DFT results

According to DFT (LDA), MgZnGe2O6 in Pmc21 has a hole eff. mass (directional harmonic avg.) of 2.866 mₑ.